Calculations on MnRu3(100) [Pmmn] (film 8.3 angstroms in thickness) with GGA-PBEsol yield a work function of 4.98 eV. With HSE06, we obtain for TaCo2Te3 [P2_1/m] a computed band gap of 0.00 eV. With r²SCAN+rVV10, we obtain for HfCoSi(100) [P4/nmm] (film 5.5 angstroms in thickness) a surface energy of 2.93 J/m². Calculations on MnCo(100) [Pmma] (film 11.6 angstroms in thickness) with HSE06 yield a work function of 5.11 eV. With r²SCAN, we obtain for MnGa3(100) [P4_2/mnm] (film 9.2 angstroms in thickness) a density of states within about 0.2 eV of the Fermi level of 0.406 states/eV per atom, a spin polarisation near the Fermi level of 24.83 % and a largest spin moment on one atom of 4.197 μB. With HSE06, we obtain for Ag3SeF2 [Immm] a density of states within about 0.4 eV of the Fermi level of 0.173 states/eV per atom. Calculations on the (11-20) surface of NiCuAl2 [R3m] (6.8 Å film) with HSE06 (remark: doubtful: it includes the strain energy of another functional's geometry) yield a surface energy of 1.34 J/m². With rVV10, we obtain for CaC4O4(110) [I4_1/amd] (film 4.9 angstroms in thickness) an ionization energy of 6.84 eV. Calculations on NaAsS2(001) [C2/c] (film 5.5 angstroms in thickness) with rev-vdW-DF2 yield an electron affinity of 4.09 eV. Calculations on Y4AgZn(110) [P4/mmm] (film 7.5 angstroms in thickness) with GGA-PBEsol yield a surface energy of 1.02 J/m². Calculations on L12 TaRh3 with r²SCAN+D3(BJ) yield a formation energy of -0.66 eV per atom. With GGA-PBEsol, we obtain for Sr2TcO4(001) [I4/mmm] (film 19.2 angstroms in thickness) a work function of 2.05 eV. With r²SCAN, we obtain for Hf5IrNi2 [Fmmm] a lattice constant a of 9.161 Å, a lattice constant b of 9.161 Å and a lattice constant c of 13.80 Å. Calculations on Mn4Al3Ga9 [P2/m] with MACE-MPA-0 (machine-learned potential) yield a bulk modulus of 85 GPa. Calculations on Ga substituting for Cd (site 1 of 5) in Cd5Zn3S3Se5 [P3m1] (20% Ga) with r²SCAN yield a lattice constant a of 4.143 Å, a lattice constant c of 26.84 Å, a mean distance from the doped site to its 4 nearest neighbours of 2.454 Å and a change in volume per atom of -0.980 %. With GGA-PBEsol, we obtain for an Ag-on-Au substitution (Ag_Au) (next to 9 Au and 3 Cu) in Au5Cu [P-62m] (1 of 30 replaced) a density of states within about 0.4 eV of the Fermi level of 0.339 states/eV per atom. With GGA-PBEsol, we obtain for La2PdNiCu [P2_1/m] a formation energy of -0.41 eV per atom. With r²SCAN, we obtain for YbZnSn(10-10) [P6_3mc] (film 8.0 angstroms in thickness) a work function of 4.43 eV. Calculations on CdNiF4 [Cmmm] with N12-SX yield a computed band gap of 4.69 eV. With r²SCAN+D3(BJ), we obtain for Pt5Se6Te4 [P-3m1] a density of states within about 0.4 eV of the Fermi level of 0.327 states/eV per atom. Calculations on a neutral Li interstitial defect (Li_i) in LaYBi2 [R-3m] (28-atom supercell, referenced to the pure elements) with r²SCAN+SOC (remark: doubtful: it includes the strain energy of another functional's geometry) yield a formation energy of 0.17 eV. Calculations on RaRhF6(11-20) [R-3m] (film 3.8 angstroms in thickness) with HSE06 yield a magnetic moment of 0.12 μB per atom. Calculations on a Ni-on-Mg substitution (Ni_Mg) in MgY2N [P6_3/mmc] (1 of 8 replaced) with GGA-PBEsol yield a substitution energy of 1.03 eV. With PET-MAD-S 1.6+D3(BJ) (machine-learned potential), we obtain for CaSnS2 [P4/mmm] a volume of 23.7 Å³ per atom.